Simulation summary

compound, space group, method, formation energy per atom [eV/atom]
Ti2Au2AlTl, P-4m2, PBEsol, -0.28